Compound & Space group & Theory & Shortest Mg–Pt bond length [Å] & Shortest Mg–Zn bond length [Å] \\
\hline
Mg3Pt2Zn & Cmmm & DFT (r2SCAN) & 2.70 & 2.75 \\